{"compound": "amorphous InGaZnO4 of low density (5.53 g/cm³)", "system": "In atom (neighbours O at 2.13, 2.16, 2.18, 2.20, 2.24 and 2.42 Å; nearest metal Zn at 3.27 Å; 3.95 Å from the defect) at an O vacancy holding one H (charge 0; as H on metal; the missing O was bonded to 2 In and 1 Ga; nearest metals Ga at 1.7 Å, In at 2.6 Å, Ga at 2.9 Å, Zn at 3.2 Å and Ga at 3.5 Å)", "method": "HSE06 on r²SCAN geometries", "remark": "a learned potential made the glass; it may ionize in a larger cell; this form is never the stable one in HSE06", "net s spin on the atom (in its PAW sphere) [electrons]": 0.006, "net p spin on the atom (in its PAW sphere) [electrons]": 0.002, "net d spin on the atom (in its PAW sphere) [electrons]": 0.000}
{"compound": "amorphous In-Ga-Zn-O (In:Ga:Zn = 4:1:1)", "system": "O atom (neighbours Zn at 2.08 Å (which has 4 O), In at 2.11 Å (6 O), In at 2.16 Å (5 O), Zn at 2.38 Å (5 O); 2.33 Å from the defect) at interstitial H (charge 0; as H on metal; nearest metals Zn at 1.7 Å, In at 2.5 Å, In at 2.7 Å, Zn at 2.9 Å and In at 3.1 Å)", "method": "HSE06 on r²SCAN geometries", "remark": "a learned potential made the glass; the structure isn't a minimum in HSE06; this form is never the stable one in HSE06", "net s spin on the atom (in its PAW sphere) [electrons]": 0.006, "net p spin on the atom (in its PAW sphere) [electrons]": 0.146}
{"compound": "amorphous In-Ga-Zn-O (In:Ga:Zn = 1:2:1)", "system": "Ga atom (neighbours O at 1.79, 1.81 and 1.86 Å; nearest metal Ga at 2.78 Å; 1.91 Å from the defect) at an O vacancy (charge +1; the missing O was bonded to 2 Ga and 1 Zn; nearest metals Ga at 1.9 Å, Zn at 1.9 Å, Ga at 1.9 Å, Ga at 3.1 Å and Ga at 3.3 Å)", "method": "LAK on r²SCAN geometries", "remark": "a learned potential made the glass; the structure isn't a minimum in HSE06; this form is never the stable one in HSE06", "net s spin on the atom (in its PAW sphere) [electrons]": 0.026, "net p spin on the atom (in its PAW sphere) [electrons]": 0.045, "net d spin on the atom (in its PAW sphere) [electrons]": 0.008}
{"compound": "amorphous In-Ga-Zn-O (In:Ga:Zn = 1:3:2)", "system": "Ga atom (neighbours O at 1.81, 1.83 and 1.86 Å; nearest metal Zn at 2.82 Å; 1.77 Å from the defect) with the most spin in its sphere at an O vacancy (charge +1; the missing O was bonded to 2 Ga and 1 Zn; nearest metals Ga at 1.8 Å, Ga at 1.8 Å, Zn at 2.1 Å, Ga at 2.9 Å and Zn at 3.5 Å)", "method": "HSE06 on r²SCAN geometries", "remark": "a learned potential made the glass; this form is never the stable one in HSE06", "net s spin on the atom (in its PAW sphere) [electrons]": 0.050, "net p spin on the atom (in its PAW sphere) [electrons]": 0.079, "net d spin on the atom (in its PAW sphere) [electrons]": 0.010}